DFT results

Task: estimate the DFT-r2SCAN result for N1 Si1 Ti3 (Cmcm, no. 63) (species: O2).
Answer: energy given off on taking up O2 9.88 eV per molecule and mass that the first step takes up as O2 4.0 %

Task: estimate the r2SCAN+rVV10 result for As4 Sc5 Se1 (Immm, no. 71) (species: O2).
Answer: energy given off on taking up O2 9.68 eV per molecule and mass that the first step takes up as O2 1.3 %

Task: estimate the DFT-r2SCAN result for Ti3P-type Nb₃Si (P4₂/n, no. 86) (species: O2).
Answer: energy given off on taking up O2 8.87 eV per molecule and mass that the first step takes up as O2 7.0 %

Q: What does DFT-r2SCAN give for Y4C7 (P21/c) (species: O2)?
A: The energy given off on taking up O2 is 11.27 eV per molecule and the mass that the first step takes up as O2 is 21.8 %.